a-InGaZnO4 (low density, 5.53 g/cc), O atom (bonded to 1 In, 1 Ga and 1 Zn; 3.76 Å from the defect) at interstitial H (charge -1; as H on metal; nearest metals In at 1.8 Å, In at 2.3 Å, Ga at 3.2 Å, Zn at 3.5 Å and Ga at 3.5 Å)
functional: r²SCAN
remark: not checked against measurements; a learned potential made the glass; usually not the lowest form at this charge; without the cell's charged background, about 0.2 eV higher per unit of positive charge; with the core hole its sign may differ
initial-state O 1s binding-energy shift (relative to its element's mean in the defect-free film): -0.29 eV
initial-state O 1s binding-energy shift (relative to the same atom without the defect): 0.00 eV